Calculated properties

According to one-shot HSE06 on r2SCAN+rVV10 orbitals and geometries, an unsupported (-111) nanosheet comprising 5 cationic layers of m-HfO2 (P21/c) (adsorbate density 1 H2O/44 Å² on each face) (remark: not checked against measurements; sensitive to the arrangement of H) has a change in ionisation energy from the bare film (from the bulk band edge, mean of both faces) of -0.83 eV.
According to one-shot HSE06 on r2SCAN+rVV10 orbitals and geometries, an unsupported (100) nanosheet comprising 6 cationic layers of m-ZrO2 (P21/c) (adsorbate density 2 HCl/28 Å² on each face) (remark: not checked against measurements; sensitive to the arrangement of H) has a change in ionisation energy from the bare film (from the bulk band edge, mean of both faces) of 0.87 eV.